Relaxed structures from a DFT study of interstitial H in amorphous In-Ti oxide (In:Ti = 5:1)

They can include metastable forms and reference structures, such as a clean host or a free molecule. Learned potentials proposed many of the starting structures, and made any amorphous part.

A periodic cell (HIn50O95Ti10, charge +1), relaxed in r2SCAN:
156
Lattice="12.6806 0 0 0 12.6806 0 0 0 12.6806" pbc="T T T"
O 9.407 2.289 0.075
O 9.053 9.388 0.128
O 3.36 0.22 0.209
In 0.118 3.142 0.154
In 4.71 11.14 0.321
In 5.231 1.639 0.397
O 2.223 3.073 0.625
In 11.065 8.601 0.608
Ti 3.73 8.011 0.846
Ti 12.127 12.188 0.82
O 8.219 12.404 0.9
O 12.598 1.331 1.201
O 0.106 7.003 1.166
In 7.496 4.314 1.256
O 5.377 4.98 1.289
O 2.901 6.365 1.314
O 7.113 2.245 1.386
Ti 8.771 1.37 1.496
In 10.969 5.816 1.471
H 6.674 12.374 1.474
O 4.664 9.488 1.58
O 5.701 12.504 1.633
O 7.328 7.394 1.739
O 1.091 11.835 1.659
In 2.132 1.084 1.838
O 11.591 10.309 1.784
O 12.042 4.027 1.852
O 10.559 0.086 2.008
O 4.202 2.145 2.144
In 3.543 4.255 2.076
O 9.33 4.754 2.07
O 2.33 8.76 2.422
O 10.399 7.606 2.464
In 0.791 10.209 2.922
O 8.063 10.252 2.927
In 6.038 6.335 2.965
In 1.439 6.921 2.981
O 9.362 2.017 3.224
O 1.836 4.75 3.168
In 8.527 8.158 3.233
In 10.141 10.965 3.169
In 11.524 1.545 3.265
O 7.059 4.577 3.44
In 5.101 0.708 3.548
O 0.87 2.257 3.487
Ti 0.13 4.173 3.568
O 4.407 7.296 3.632
In 3.954 9.431 3.661
O 12.332 5.928 3.816
O 2.99 0.669 3.915
O 5.179 11.109 3.927
O 7.259 0.236 3.975
O 12.206 11.712 4.007
In 9.217 4.299 4.1
Ti 6.978 11.133 4.126
O 4.098 4.012 4.25
O 0.219 8.645 4.213
O 11.212 3.536 4.489
O 9.904 9.155 4.514
O 2.23 10.533 4.538
O 7.147 7.34 4.646
In 11.205 7.493 4.636
In 2.58 2.705 4.81
In 6.044 3.61 5.015
O 9.618 11.853 5.046
O 2.066 6.913 5.149
In 8.79 1.146 5.196
O 9.582 6.108 5.167
O 5.445 1.65 5.39
O 11.224 1.161 5.511
O 8.114 3.181 5.573
O 0.901 3.827 5.718
In 4.178 6.789 5.697
Ti 11.748 12.021 5.671
In 2.611 12.247 5.682
In 1.634 8.903 5.785
O 3.906 8.9 5.835
O 7.11 10.396 5.792
O 5.748 5.382 6.166
In 9.206 10.034 6.26
Ti 7.386 6.841 6.427
In 11.808 2.874 6.522
In 1.077 5.714 6.533
O 2.871 1.598 6.592
O 11.334 10.471 6.567
O 0.728 12.138 6.623
O 11.935 6.947 6.68
O 4.295 11.704 6.791
In 5.388 9.912 6.96
O 8.766 8.006 7.133
O 6.007 7.732 7.234
In 5.09 0.874 7.337
O 8.878 1.294 7.285
O 3.198 5.816 7.331
In 10.066 6.026 7.268
O 8.024 5.402 7.544
O 10.551 4.009 7.732
In 8.273 3.267 7.805
O 1.097 8.941 7.763
O 5.938 2.875 7.977
In 4.926 4.684 8.058
In 0.076 10.729 8.137
O 8.914 10.63 8.182
O 0.107 2.471 8.424
In 2.242 2.17 8.481
O 0.578 5.586 8.606
O 6.608 0.206 8.763
In 8.836 12.591 8.833
In 12.362 7.633 8.866
O 6.003 9.846 8.942
O 3.917 1.009 9.234
O 3.137 3.928 9.18
O 10.322 6.94 9.222
In 9.274 8.874 9.176
O 3.752 7.995 9.319
O 11.594 12.001 9.273
In 2.633 6.184 9.39
In 5.833 7.826 9.421
O 11.396 9.444 9.527
In 12.023 4.23 9.683
O 5.608 5.77 9.678
O 9.984 1.287 9.94
In 5.918 1.97 9.998
O 7.879 2.861 9.962
O 1.327 10.935 9.974
In 12.202 1.062 10.087
O 1.195 7.535 10.337
In 6.139 11.406 10.281
O 10.034 4.421 10.44
In 2.569 9.299 10.354
O 7.82 7.903 10.481
O 1.649 1.712 10.551
O 8.335 11.495 10.605
Ti 9.478 2.694 10.936
Ti 12.017 10.773 10.937
In 2.69 12.573 10.86
In 9.063 6.164 10.964
O 3.993 10.9 10.979
O 11.623 2.68 11.193
In 2.763 3.531 11.281
O 0.683 4.675 11.421
O 3.209 5.617 11.378
O 5.889 0.497 11.476
O 4.912 3.189 11.568
In 5.358 5.43 11.782
O 0.185 12.374 11.778
O 12.477 9.487 12.009
O 7.485 5.276 12.081
O 10.626 11.456 12.137
O 6.593 10.433 12.222
In 1.388 6.583 12.261
O 2.6 8.586 12.335
Ti 8.761 11.163 12.312
O 10.455 6.783 12.353
O 5.222 7.534 12.351
In 7.117 8.444 12.635

A periodic cell (HIn50O95Ti10, charge +1), relaxed in HSE06:
156
Lattice="12.6806 0 0 0 12.6806 0 0 0 12.6806" pbc="T T T"
O 9.414 2.253 0.025
O 9.036 9.399 0.11
O 3.36 0.206 0.202
In 0.128 3.136 0.16
In 4.717 11.148 0.324
In 5.237 1.64 0.391
O 2.234 3.067 0.613
In 11.038 8.608 0.608
Ti 3.718 8.018 0.849
Ti 12.136 12.186 0.841
O 8.236 12.411 0.903
O 12.629 1.328 1.203
O 0.104 6.985 1.155
O 7.136 2.256 1.346
In 7.486 4.322 1.259
O 5.373 4.984 1.297
O 2.912 6.38 1.318
Ti 8.78 1.377 1.461
In 10.959 5.825 1.481
H 6.673 12.384 1.486
O 4.62 9.505 1.573
O 5.705 12.515 1.636
O 1.077 11.833 1.687
In 2.139 1.074 1.821
O 12.044 4.041 1.838
O 7.316 7.447 1.765
O 11.59 10.304 1.791
O 10.597 0.089 2.016
O 4.205 2.127 2.129
In 3.546 4.242 2.08
O 9.321 4.75 2.072
O 2.323 8.746 2.44
O 10.39 7.613 2.466
In 0.788 10.196 2.934
In 6.049 6.354 2.966
In 1.43 6.915 2.973
O 8.09 10.271 2.961
O 1.826 4.756 3.136
O 9.35 1.99 3.198
In 10.164 10.97 3.189
In 11.517 1.566 3.268
In 8.536 8.179 3.251
O 7.044 4.59 3.439
O 0.865 2.277 3.488
Ti 0.132 4.182 3.547
In 5.086 0.707 3.559
O 4.444 7.314 3.672
In 3.949 9.426 3.665
O 12.33 5.926 3.803
O 2.984 0.663 3.912
O 5.193 11.084 3.91
O 7.223 0.225 4.013
O 12.198 11.659 4.04
In 9.214 4.305 4.098
Ti 6.975 11.129 4.134
O 4.077 3.971 4.226
O 0.222 8.634 4.222
O 11.212 3.522 4.45
O 9.916 9.154 4.539
O 2.236 10.521 4.543
In 11.211 7.485 4.64
O 7.187 7.32 4.659
In 2.558 2.694 4.809
In 6.025 3.625 5.005
O 9.623 11.869 5.048
In 8.774 1.145 5.176
O 9.619 6.089 5.166
O 2.072 6.911 5.161
O 5.425 1.673 5.391
O 11.264 1.163 5.511
O 8.103 3.175 5.542
O 0.888 3.852 5.709
In 4.177 6.81 5.725
Ti 11.753 12.023 5.684
In 2.608 12.243 5.678
In 1.637 8.897 5.781
O 7.11 10.397 5.792
O 3.907 8.91 5.853
O 5.716 5.375 6.171
In 9.206 10.053 6.269
Ti 7.398 6.852 6.434
In 11.818 2.885 6.507
In 1.082 5.72 6.546
O 2.829 1.599 6.585
O 11.306 10.523 6.613
O 0.736 12.105 6.618
O 11.938 6.93 6.683
O 4.309 11.728 6.759
In 5.386 9.932 6.957
O 8.764 8.005 7.127
O 6.016 7.732 7.229
In 5.09 0.887 7.334
O 8.832 1.281 7.26
In 10.076 6.012 7.262
O 3.196 5.829 7.354
O 8.028 5.399 7.507
O 10.526 3.988 7.688
O 1.071 8.937 7.742
In 8.279 3.263 7.774
O 5.928 2.886 7.995
In 4.921 4.691 8.072
O 8.904 10.624 8.201
In 0.087 10.723 8.152
O 0.114 2.489 8.426
In 2.245 2.175 8.48
O 0.57 5.587 8.613
O 6.593 0.207 8.766
In 8.804 12.599 8.824
In 12.364 7.634 8.872
O 5.967 9.855 8.938
O 3.917 1.011 9.209
O 3.13 3.925 9.186
O 10.325 6.933 9.21
In 9.289 8.855 9.162
O 11.646 11.993 9.307
In 2.633 6.19 9.403
In 5.831 7.832 9.401
O 3.752 7.992 9.354
O 11.394 9.438 9.525
In 12.049 4.222 9.699
O 5.598 5.785 9.683
O 10.007 1.292 9.89
O 7.905 2.845 9.938
In 5.935 1.976 9.994
O 1.352 10.925 9.989
In 12.227 1.06 10.091
O 1.195 7.523 10.34
In 6.138 11.406 10.284
O 10.052 4.413 10.433
In 2.575 9.295 10.375
O 1.666 1.682 10.536
O 7.825 7.895 10.465
O 8.317 11.548 10.623
In 2.733 12.57 10.838
Ti 9.504 2.677 10.898
In 9.068 6.153 10.969
Ti 12.005 10.776 10.953
O 4.008 10.899 10.988
O 11.641 2.67 11.192
In 2.774 3.528 11.28
O 0.694 4.66 11.429
O 3.209 5.608 11.379
O 5.861 0.506 11.461
O 4.917 3.188 11.564
In 5.354 5.444 11.789
O 0.158 12.354 11.806
O 12.439 9.479 12.001
O 7.478 5.292 12.09
O 10.607 11.443 12.135
O 6.59 10.435 12.223
In 1.39 6.573 12.265
O 2.595 8.572 12.338
Ti 8.757 11.173 12.307
O 10.424 6.785 12.374
O 5.222 7.534 12.387
In 7.113 8.45 12.635

A periodic cell (In50O95Ti10), relaxed in r2SCAN:
155
Lattice="12.6806 0 0 0 12.6806 0 0 0 12.6806" pbc="T T T"
O 9.409 2.314 0.068
In 0.102 3.168 0.141
O 9.072 9.38 0.096
O 3.296 0.316 0.294
In 4.849 11.233 0.429
In 5.217 1.626 0.471
O 2.19 3.128 0.602
In 11.053 8.596 0.601
Ti 3.756 8.016 0.839
Ti 12.121 12.179 0.836
O 8.309 12.425 0.831
O 0.108 6.99 1.145
O 12.595 1.337 1.167
In 7.504 4.343 1.228
O 5.402 5.037 1.277
O 2.893 6.367 1.291
O 7.109 2.298 1.363
Ti 8.719 1.376 1.466
In 10.978 5.817 1.496
O 4.693 9.474 1.57
O 7.363 7.42 1.721
O 1.072 11.845 1.668
O 5.615 12.618 1.715
O 11.606 10.301 1.775
In 2.107 1.153 1.879
O 12.008 3.99 1.865
O 10.604 0.078 2.031
In 3.537 4.345 2.045
O 9.319 4.779 2.074
O 4.152 2.306 2.216
O 2.34 8.765 2.413
O 10.402 7.624 2.458
In 6.092 6.359 2.948
In 1.406 6.938 2.944
In 0.812 10.207 2.927
O 8.103 10.289 2.918
O 1.819 4.77 3.141
In 11.504 1.612 3.217
O 9.34 2.008 3.208
In 8.539 8.2 3.227
In 10.169 10.968 3.176
O 7.054 4.579 3.441
In 5.065 0.697 3.528
O 0.873 2.278 3.468
O 4.397 7.265 3.525
Ti 0.134 4.179 3.58
In 3.979 9.4 3.654
O 12.287 5.931 3.756
O 2.955 0.682 3.91
O 5.18 11.068 3.942
O 12.228 11.631 4.036
O 7.221 0.255 4.125
In 9.205 4.302 4.096
Ti 6.971 11.152 4.103
O 0.241 8.627 4.204
O 4.065 4.235 4.385
O 11.197 3.541 4.487
O 9.926 9.167 4.513
O 7.156 7.374 4.634
In 11.209 7.499 4.636
O 2.265 10.513 4.554
In 2.638 2.733 4.791
In 6.043 3.647 5.03
O 2.026 6.869 5.105
O 9.651 11.861 5.06
In 8.832 1.155 5.195
O 9.583 6.109 5.156
O 5.288 1.739 5.342
O 11.267 1.158 5.468
In 4.109 6.593 5.525
O 8.107 3.182 5.567
O 0.889 3.841 5.668
Ti 11.754 12.004 5.674
In 2.606 12.258 5.678
O 3.948 8.77 5.802
In 1.686 8.867 5.773
O 7.117 10.372 5.758
O 5.805 5.448 6.179
In 9.203 10.042 6.254
Ti 7.404 6.858 6.425
O 2.767 1.594 6.55
In 11.832 2.855 6.511
In 1.074 5.696 6.54
O 11.321 10.469 6.594
O 0.733 12.108 6.632
O 11.95 6.935 6.664
O 4.325 11.708 6.743
In 5.383 9.885 6.926
O 8.859 8.003 7.111
In 5.153 0.885 7.287
O 8.934 1.317 7.28
O 3.203 5.785 7.297
In 10.087 6.025 7.254
O 6.14 7.8 7.297
O 8.057 5.42 7.553
O 10.587 4.01 7.722
O 1.108 8.912 7.737
In 8.272 3.279 7.802
O 6.027 2.936 7.903
In 4.949 4.698 8.053
In 0.096 10.7 8.129
O 8.881 10.622 8.182
O 0.135 2.469 8.414
In 2.294 2.141 8.48
O 0.588 5.578 8.598
O 6.641 0.22 8.74
In 8.824 12.597 8.817
In 12.385 7.62 8.865
O 5.864 9.896 8.966
O 4.067 1.158 9.094
In 9.297 8.852 9.137
O 3.141 3.94 9.183
O 10.354 6.916 9.226
O 3.762 7.968 9.309
O 11.628 11.979 9.273
In 2.644 6.16 9.378
In 5.844 7.852 9.439
O 11.395 9.425 9.511
In 12.02 4.218 9.662
O 5.62 5.782 9.671
O 10.002 1.276 9.92
In 12.214 1.057 10.049
In 5.896 1.977 9.994
O 7.873 2.838 9.973
O 1.307 10.844 9.988
O 1.221 7.526 10.322
In 6.09 11.45 10.288
O 10.031 4.4 10.428
In 2.633 9.282 10.378
O 1.701 1.642 10.509
O 7.837 7.909 10.452
O 8.322 11.537 10.593
Ti 9.48 2.675 10.926
In 9.085 6.16 10.949
Ti 12.008 10.729 10.927
O 3.931 10.937 11.124
O 11.641 2.66 11.174
In 2.413 12.437 11.164
In 2.784 3.499 11.276
O 0.661 4.685 11.391
O 3.211 5.599 11.374
O 5.853 0.502 11.487
O 4.923 3.193 11.603
In 5.358 5.429 11.766
O 0.248 12.338 11.769
O 12.47 9.435 11.989
O 7.491 5.311 12.058
O 10.666 11.457 12.118
In 1.394 6.574 12.241
O 6.633 10.433 12.2
O 5.232 7.549 12.307
O 2.591 8.559 12.346
Ti 8.752 11.166 12.283
O 10.456 6.761 12.361
In 7.137 8.442 12.607

A periodic cell (In50O95Ti10), relaxed in HSE06:
155
Lattice="12.6806 0 0 0 12.6806 0 0 0 12.6806" pbc="T T T"
O 9.419 2.277 0.017
In 0.108 3.158 0.143
O 9.05 9.394 0.081
O 3.28 0.274 0.312
In 4.841 11.232 0.436
In 5.231 1.615 0.454
O 2.19 3.108 0.578
In 11.017 8.602 0.605
Ti 3.744 8.018 0.839
O 8.333 12.431 0.834
Ti 12.122 12.174 0.857
O 0.117 6.96 1.148
O 12.61 1.331 1.167
In 7.492 4.357 1.237
O 7.133 2.309 1.321
O 5.404 5.046 1.29
O 2.932 6.379 1.322
Ti 8.726 1.387 1.432
In 10.97 5.822 1.494
O 4.65 9.482 1.565
O 1.045 11.838 1.692
O 5.61 12.622 1.709
O 12.018 4.011 1.845
O 7.332 7.472 1.75
O 11.595 10.289 1.785
In 2.11 1.148 1.872
O 10.643 0.066 2.048
In 3.555 4.322 2.071
O 9.315 4.77 2.072
O 4.155 2.281 2.164
O 2.331 8.752 2.431
O 10.39 7.621 2.459
In 0.802 10.191 2.931
In 6.082 6.378 2.963
In 1.416 6.927 2.954
O 8.124 10.297 2.95
O 1.809 4.772 3.115
In 11.501 1.616 3.226
O 9.335 1.977 3.178
In 8.543 8.211 3.241
In 10.183 10.969 3.197
O 7.046 4.603 3.441
In 5.058 0.707 3.516
O 0.868 2.292 3.459
Ti 0.134 4.19 3.558
O 4.443 7.306 3.631
In 3.963 9.412 3.657
O 12.298 5.93 3.763
O 2.96 0.683 3.901
O 5.193 11.048 3.923
O 7.204 0.237 4.131
In 9.206 4.312 4.092
Ti 6.967 11.149 4.105
O 12.219 11.585 4.067
O 0.239 8.617 4.21
O 4.06 4.13 4.307
O 11.196 3.522 4.444
O 9.931 9.16 4.536
O 2.259 10.518 4.547
In 11.212 7.491 4.639
O 7.198 7.354 4.65
In 2.601 2.724 4.783
In 6.026 3.659 5.014
O 2.059 6.897 5.137
O 9.662 11.877 5.061
In 8.811 1.152 5.169
O 9.618 6.093 5.156
O 5.314 1.736 5.34
O 11.317 1.157 5.476
O 8.103 3.179 5.527
O 0.87 3.879 5.653
In 4.149 6.736 5.65
Ti 11.761 12.004 5.684
In 2.61 12.264 5.674
In 1.664 8.89 5.769
O 3.926 8.855 5.85
O 7.118 10.389 5.762
O 5.767 5.442 6.172
In 9.2 10.061 6.261
Ti 7.413 6.868 6.43
O 2.688 1.599 6.525
In 11.845 2.871 6.496
In 1.086 5.717 6.539
O 11.293 10.513 6.631
O 0.745 12.055 6.625
O 11.946 6.925 6.665
O 4.341 11.75 6.722
In 5.393 9.936 6.938
O 8.826 8.008 7.112
O 8.879 1.298 7.248
In 10.095 6.01 7.249
In 5.208 0.898 7.269
O 3.211 5.801 7.329
O 6.105 7.792 7.268
O 8.059 5.422 7.509
O 10.561 3.99 7.682
O 1.075 8.906 7.721
In 8.28 3.275 7.764
O 6.064 2.969 7.898
In 4.953 4.698 8.063
In 0.092 10.688 8.142
O 8.879 10.617 8.197
O 0.145 2.491 8.412
In 2.312 2.147 8.467
O 0.578 5.581 8.591
O 6.643 0.209 8.744
In 8.806 12.602 8.81
In 12.383 7.616 8.873
O 4.121 1.242 9.019
O 5.851 9.898 8.969
In 9.299 8.839 9.132
O 3.126 3.947 9.193
O 10.348 6.913 9.211
O 3.761 7.958 9.346
O 11.672 11.969 9.306
In 2.639 6.154 9.398
In 5.842 7.851 9.41
O 11.386 9.416 9.516
In 12.047 4.213 9.672
O 5.609 5.792 9.676
O 10.025 1.285 9.866
In 12.24 1.06 10.028
In 5.917 1.988 9.983
O 7.902 2.825 9.956
O 1.295 10.797 10.017
O 1.214 7.502 10.328
In 6.093 11.449 10.298
O 10.055 4.396 10.428
O 7.837 7.9 10.438
In 2.634 9.264 10.402
O 1.73 1.579 10.469
O 8.317 11.574 10.612
Ti 9.507 2.661 10.888
Ti 12.007 10.717 10.939
In 9.086 6.149 10.955
O 3.913 10.932 11.137
O 11.665 2.643 11.164
In 2.369 12.389 11.216
In 2.801 3.487 11.275
O 0.667 4.67 11.394
O 3.209 5.587 11.388
O 5.824 0.512 11.46
O 4.933 3.195 11.593
In 5.356 5.441 11.775
O 0.24 12.309 11.793
O 12.427 9.42 11.991
O 7.486 5.328 12.07
O 10.66 11.449 12.122
O 6.616 10.438 12.198
In 1.396 6.554 12.252
O 5.228 7.55 12.338
Ti 8.764 11.18 12.281
O 10.428 6.767 12.378
O 2.575 8.532 12.353
In 7.123 8.455 12.612

A periodic cell (HIn50O95Ti10, charge +1), relaxed in r2SCAN:
156
Lattice="12.6806 0 0 0 12.6806 0 0 0 12.6806" pbc="T T T"
O 9.44 2.277 0.065
O 9.056 9.409 0.105
In 0.121 3.141 0.154
O 3.344 0.21 0.319
In 4.726 11.147 0.338
In 5.228 1.657 0.394
O 2.226 3.061 0.62
In 11.047 8.595 0.615
Ti 3.736 8.01 0.846
Ti 12.108 12.18 0.833
O 8.226 12.413 0.899
O 12.594 1.323 1.194
In 7.495 4.331 1.25
O 0.109 6.991 1.161
O 5.387 5.006 1.285
O 2.905 6.363 1.315
O 7.128 2.26 1.364
Ti 8.777 1.385 1.484
In 10.975 5.811 1.472
H 6.695 12.398 1.461
O 4.672 9.484 1.58
O 5.721 12.526 1.625
O 7.336 7.414 1.728
O 1.073 11.827 1.65
O 11.581 10.308 1.783
In 2.114 1.102 1.89
O 12.038 4.012 1.856
O 10.569 0.083 2.015
In 3.556 4.275 2.073
O 9.334 4.747 2.06
O 4.234 2.189 2.154
O 2.331 8.763 2.419
O 10.395 7.605 2.462
In 0.791 10.204 2.921
O 8.065 10.268 2.926
In 6.052 6.355 2.96
In 1.438 6.923 2.97
O 9.366 2.018 3.214
O 1.837 4.746 3.155
In 8.528 8.173 3.231
In 10.142 10.967 3.178
In 11.523 1.567 3.256
O 7.064 4.594 3.436
In 5.11 0.721 3.534
O 0.878 2.254 3.483
Ti 0.132 4.182 3.575
O 4.406 7.304 3.608
In 3.959 9.437 3.658
O 12.323 5.933 3.796
O 3.003 0.674 3.896
O 5.184 11.115 3.908
O 7.252 0.248 3.997
O 12.209 11.69 4.009
In 9.221 4.309 4.092
Ti 6.977 11.142 4.129
O 0.223 8.644 4.211
O 4.101 4.069 4.269
O 11.212 3.535 4.486
O 9.906 9.164 4.51
O 2.239 10.538 4.535
O 7.149 7.364 4.643
In 11.205 7.5 4.634
In 2.595 2.73 4.803
In 6.055 3.639 5.025
O 9.62 11.861 5.05
O 2.061 6.911 5.133
In 8.804 1.157 5.189
O 9.587 6.115 5.156
O 5.414 1.69 5.368
O 11.25 1.16 5.498
O 8.124 3.19 5.557
O 0.891 3.848 5.688
In 4.165 6.768 5.661
Ti 11.753 12.016 5.669
In 2.618 12.26 5.676
In 1.645 8.905 5.779
O 3.914 8.884 5.831
O 7.107 10.402 5.793
O 5.767 5.426 6.162
In 9.201 10.04 6.261
Ti 7.391 6.858 6.426
O 2.798 1.592 6.547
In 11.828 2.869 6.521
In 1.083 5.718 6.532
O 11.318 10.469 6.57
O 0.732 12.104 6.619
O 11.941 6.946 6.673
O 4.322 11.723 6.756
In 5.383 9.918 6.965
O 8.799 8.012 7.123
In 5.161 0.887 7.299
O 8.903 1.306 7.272
O 3.206 5.809 7.314
In 10.078 6.024 7.257
O 6.049 7.771 7.259
O 8.04 5.418 7.536
O 10.571 4.009 7.731
In 8.278 3.277 7.796
O 1.096 8.925 7.753
O 6.033 2.94 7.915
In 4.944 4.696 8.053
In 0.066 10.707 8.125
O 8.896 10.623 8.19
O 0.143 2.47 8.418
In 2.301 2.145 8.479
O 0.581 5.583 8.598
O 6.652 0.214 8.75
In 8.842 12.595 8.82
In 12.367 7.62 8.866
O 5.922 9.878 8.975
O 4.07 1.166 9.102
O 3.133 3.949 9.181
O 10.328 6.927 9.221
In 9.274 8.857 9.16
O 3.75 7.976 9.307
O 11.598 11.988 9.268
In 2.634 6.164 9.386
In 5.833 7.84 9.431
O 11.384 9.429 9.526
In 12.036 4.22 9.675
O 5.616 5.78 9.676
O 10.002 1.299 9.907
In 12.207 1.062 10.04
In 5.912 1.994 9.972
O 7.885 2.86 9.976
O 1.261 10.843 9.997
O 1.197 7.52 10.336
In 6.112 11.453 10.281
In 2.587 9.272 10.355
O 1.707 1.648 10.522
O 10.053 4.414 10.451
O 7.822 7.907 10.474
O 8.334 11.53 10.613
Ti 9.488 2.688 10.924
Ti 12.009 10.732 10.921
In 9.068 6.159 10.958
O 3.898 10.942 11.034
In 2.397 12.444 11.149
O 11.654 2.66 11.181
In 2.776 3.517 11.275
O 0.692 4.663 11.413
O 3.212 5.613 11.384
O 5.875 0.519 11.473
O 4.92 3.207 11.574
In 5.359 5.438 11.776
O 0.239 12.353 11.77
O 12.455 9.464 12.015
O 7.487 5.29 12.074
O 10.654 11.492 12.132
O 6.581 10.445 12.202
In 1.393 6.572 12.259
O 5.223 7.549 12.335
O 2.593 8.575 12.342
Ti 8.777 11.188 12.302
O 10.448 6.78 12.357
In 7.12 8.46 12.621

A periodic cell (HIn50O95Ti10, charge +1), relaxed in HSE06:
156
Lattice="12.6806 0 0 0 12.6806 0 0 0 12.6806" pbc="T T T"
O 9.454 2.241 0.016
O 9.038 9.428 0.086
In 0.13 3.13 0.159
O 3.328 0.189 0.349
In 4.723 11.153 0.346
In 5.236 1.66 0.385
O 2.234 3.045 0.603
In 11.012 8.599 0.621
Ti 3.724 8.011 0.853
Ti 12.109 12.173 0.856
O 8.244 12.423 0.894
O 12.612 1.315 1.193
O 0.113 6.961 1.154
O 7.154 2.274 1.319
In 7.487 4.343 1.251
O 5.389 5.015 1.293
O 2.925 6.372 1.332
Ti 8.785 1.394 1.447
In 10.969 5.816 1.478
H 6.694 12.407 1.468
O 4.625 9.497 1.576
O 5.726 12.537 1.624
O 1.047 11.821 1.682
O 12.044 4.024 1.839
O 7.323 7.472 1.75
O 11.574 10.299 1.793
In 2.11 1.096 1.895
O 10.603 0.077 2.027
O 4.251 2.185 2.137
In 3.567 4.265 2.079
O 9.328 4.743 2.059
O 2.322 8.748 2.44
O 10.387 7.608 2.465
In 0.785 10.189 2.935
In 6.062 6.378 2.961
In 1.435 6.912 2.966
O 8.088 10.285 2.962
O 1.829 4.741 3.129
O 9.356 1.991 3.185
In 8.536 8.193 3.248
In 10.162 10.969 3.203
In 11.515 1.583 3.257
O 7.052 4.614 3.434
In 5.099 0.731 3.537
O 0.875 2.265 3.475
Ti 0.132 4.191 3.555
O 4.446 7.328 3.655
In 3.951 9.436 3.664
O 12.324 5.93 3.782
O 3.004 0.673 3.888
O 5.198 11.093 3.888
O 7.214 0.242 4.031
O 12.198 11.639 4.044
In 9.221 4.317 4.087
Ti 6.972 11.142 4.138
O 4.085 4.032 4.249
O 0.223 8.636 4.226
O 11.212 3.517 4.443
O 9.916 9.162 4.535
O 2.245 10.534 4.539
In 11.212 7.493 4.638
O 7.19 7.348 4.656
In 2.571 2.729 4.797
In 6.042 3.663 5.017
O 2.069 6.914 5.146
O 9.622 11.878 5.052
In 8.789 1.158 5.166
O 9.629 6.097 5.151
O 5.396 1.718 5.366
O 11.293 1.161 5.501
O 8.118 3.187 5.52
O 0.871 3.881 5.67
In 4.166 6.8 5.696
Ti 11.758 12.017 5.682
In 2.615 12.266 5.674
In 1.647 8.906 5.776
O 7.102 10.411 5.797
O 3.91 8.904 5.854
O 5.744 5.434 6.163
In 9.194 10.057 6.27
Ti 7.399 6.872 6.434
O 2.701 1.594 6.521
In 11.84 2.881 6.506
In 1.088 5.728 6.541
O 11.282 10.52 6.613
O 0.738 12.055 6.614
O 11.942 6.93 6.675
O 4.343 11.756 6.724
In 5.377 9.945 6.967
O 8.795 8.015 7.117
O 8.851 1.292 7.244
In 10.087 6.012 7.249
In 5.218 0.894 7.279
O 3.208 5.816 7.334
O 6.057 7.781 7.257
O 8.047 5.426 7.497
O 10.542 3.987 7.683
O 1.067 8.918 7.733
In 8.287 3.277 7.761
O 6.072 2.979 7.912
In 4.95 4.704 8.064
In 0.063 10.692 8.135
O 8.885 10.616 8.21
O 0.152 2.493 8.418
In 2.319 2.15 8.467
O 0.572 5.582 8.6
O 6.655 0.209 8.755
In 8.825 12.601 8.811
In 12.369 7.614 8.873
O 4.125 1.247 9.02
O 5.873 9.893 8.98
In 9.284 8.837 9.147
O 3.122 3.955 9.19
O 10.328 6.919 9.21
O 3.749 7.965 9.341
O 11.644 11.977 9.301
In 2.635 6.159 9.4
In 5.83 7.85 9.413
O 11.38 9.419 9.526
In 12.065 4.211 9.69
O 5.606 5.797 9.681
O 10.029 1.308 9.849
In 12.235 1.063 10.021
In 5.929 2.005 9.962
O 7.913 2.841 9.967
O 1.247 10.794 10.027
O 1.196 7.497 10.34
In 6.115 11.457 10.29
O 10.076 4.405 10.447
In 2.591 9.254 10.383
O 1.739 1.586 10.483
O 7.824 7.902 10.459
O 8.328 11.579 10.635
Ti 9.516 2.671 10.886
Ti 12.018 10.716 10.928
In 9.074 6.147 10.962
O 3.866 10.94 11.063
O 11.681 2.641 11.174
In 2.35 12.4 11.215
In 2.789 3.508 11.274
O 5.831 0.529 11.45
O 0.706 4.642 11.418
O 3.212 5.6 11.393
O 4.927 3.21 11.569
In 5.356 5.452 11.782
O 0.237 12.322 11.797
O 12.408 9.444 12.013
O 7.482 5.306 12.08
O 10.656 11.491 12.138
O 6.557 10.447 12.194
In 1.397 6.553 12.264
Ti 8.798 11.206 12.297
O 10.416 6.782 12.379
O 5.22 7.55 12.371
O 2.58 8.546 12.352
In 7.111 8.473 12.619
